formula	case	method	remark	activation energy for molecular desorption from the Arrhenius equation at 250 °C [eV]	base-10 logarithm of the rate constant for desorption of the intact molecule in s⁻¹ at 150 °C	base-10 logarithm of the rate constant for desorption of the intact molecule in s⁻¹ at 250 °C	base-10 logarithm of the rate constant for desorption of the intact molecule in s⁻¹ at 350 °C
a-SiO2 with a surface OH coverage of 4.1 per nm²	bis(cyclopentadienyl)ruthenium adsorbed on a full inhibitor layer of butylphosphonic acid (bound by BuPO3H2 + OH* → PC4H10O3* + H2O; 3.4 per nm²), less one molecule per cell,, lateral cell area: 1.45 nm²	transition-state theory on ωB97M-V//r2SCAN+rVV10	not checked against measurements; one patch of a glass that a learned potential made; the slab has a lower form; with estimated vibrations	0.94	5.1	7.2	8.7